wurtzite OZn, defect pair of a nitrogen-on-oxygen substitution and a vacant zinc site (N_O–Va_Zn), in its lowest form at each charge | DD-r2SCAN (remark: not checked against measurements) | defect relaxation volume in charge state +1 at EF = E_VBM: 12.9 Å^3 | relaxation volume (charge state +1, electron reservoir at the CBM): 15.4 Å^3 | ∂E^f/∂ε_biax, (001) plane, tensile ε > 0, q = +1, EF = VBM: -145 meV/% | rate of change of the formation energy with uniaxial-stress tensile strain along [100], q = +1, Fermi energy at the valence band edge, lowest value over orientations: -58 meV/% | maximum strain derivative of the defect formation energy over orientations, uniaxial tension along [100], charge state +1, Fermi level at the VBM: -25 meV/%
β-N4Si3, zinc-on-silicon substitution (Zn_Si), in its lowest form at each charge | r²SCAN (remark: not checked against measurements) | defect relaxation volume in charge state -2 at EF = E_VBM: 9.3 Å^3 | relaxation volume (charge state -2, electron reservoir at the CBM): 4.7 Å^3 | ∂E^f/∂ε_biax, (001) plane, tensile ε > 0, q = -2, EF = VBM: -207 meV/% | rate of change of the formation energy with uniaxial-stress tensile strain along [100], q = -2, Fermi energy at the valence band edge, lowest value over orientations: -87 meV/% | maximum strain derivative of the defect formation energy over orientations, uniaxial tension along [100], charge state -2, Fermi level at the VBM: -23 meV/%
cubic Ni-Al compound NiAl in Pm-3m, vacant nickel site (Va_Ni) | r²SCAN | defect relaxation volume (216-site supercell): -3.0 Å^3 | minimum distance between the vacant lattice site and Al: 2.42 Å
cubic AsB in F-43m, vacant boron site (Va_B), in its lowest form at each charge | HSE06 (remark: the spin is unsure; not checked against measurements) | relaxation volume in charge state 0: -0.4 Å^3 | formation energy sensitivity to equibiaxial tensile strain in the (001) plane for the defect with charge 0, ∂E_form/∂ε: 6 meV/% | slope of defect formation energy vs. axial tensile strain, uniaxial stress in the [110] direction, q = 0: 3 meV/%
Si in Fd-3m, Si vacancy at the 90° Shockley partial, Burgers vector 1/6⟨112⟩, line along ⟨110⟩, glide plane (111), core structure: glide set, with the double-period reconstruction, one defect per 15.4 Å of line | r²SCAN | ΔV_rel (bulk, q = 0): -21.2 Å^3
rutile O2Sn in P4_2/mnm, magnesium-on-tin substitution (Mg_Sn), in its lowest form at each charge | HSE06 (remark: not checked against measurements) | relaxation volume in charge state 0: 2.5 Å^3
Cu in Fm-3m, Os on Cu's site | r²SCAN | defect relaxation volume (216-site supercell): 3.8 Å^3 | d_min(defect–Cu): 2.56 Å | Bader charge of the Os defect atom: -0.42 e
monoclinic HfZrO4 (hafnium zirconium oxide) in Pc, strontium-on-hafnium substitution (Sr_Hf), an ordered alloy, in its lowest form at each charge | DD-r2SCAN (remark: not checked against measurements) | relaxation volume in charge state 0: 14.5 Å^3 | formation energy sensitivity to equibiaxial tensile strain in the (001) plane for the defect with charge 0, ∂E_form/∂ε: -201 meV/% | slope of defect formation energy vs. axial tensile strain, uniaxial stress in the [100] direction, q = 0: -86 meV/%
cubic O3Y2 in Ia-3, oxygen–yttrium divacancy (Va_O–Va_Y), in its lowest form at each charge | r²SCAN (remark: not checked against measurements) | defect relaxation volume in charge state -1 at EF = E_VBM: 7.0 Å^3 | relaxation volume (charge state -1, electron reservoir at the CBM): 2.6 Å^3 | lower bound over defect orientations of the formation energy change per unit tensile biaxial strain in the (001) plane, charge -1, Fermi level at VBM: -89 meV/% | biaxial strain coefficient of the defect formation energy ((001) plane, tensile positive), highest value over all orientations, charge state -1, Fermi energy at the valence-band edge: -49 meV/% | rate of change of the formation energy with uniaxial-stress tensile strain along [110], q = -1, Fermi energy at the valence band edge, lowest value over orientations: -71 meV/% | maximum strain derivative of the defect formation energy over orientations, uniaxial tension along [110], charge state -1, Fermi level at the VBM: 32 meV/%
cubic C in Fd-3m, defect pair of germanium at a substitutional site and oxygen at a substitutional site (Ge_C–O_C), in its lowest form at each charge | r²SCAN | defect relaxation volume in charge state -1 at EF = E_VBM: 14.3 Å^3 | relaxation volume (charge state -1, electron reservoir at the CBM): 13.5 Å^3 | lower bound over defect orientations of the formation energy change per unit tensile biaxial strain in the (001) plane, charge -1, Fermi level at VBM: -796 meV/% | biaxial strain coefficient of the defect formation energy ((001) plane, tensile positive), highest value over all orientations, charge state -1, Fermi energy at the valence-band edge: -595 meV/% | rate of change of the formation energy with uniaxial-stress tensile strain along [110], q = -1, Fermi energy at the valence band edge, lowest value over orientations: -582 meV/% | maximum strain derivative of the defect formation energy over orientations, uniaxial tension along [110], charge state -1, Fermi level at the VBM: -69 meV/%
bcc Mo, zinc-vacancy complex (Zn_Mo–Va_Mo), in the lowest form on its migration path | PBEsol (remark: this method missed its lab check) | relaxation volume: -7.4 Å^3
W2N in I41/amd, W migration by the vacancy mechanism, self-diffusion | r²SCAN | ΔV_rel (ground state): 0.0 Å^3 | relaxation volume ΔV_rel at the transition state: 0.9 Å^3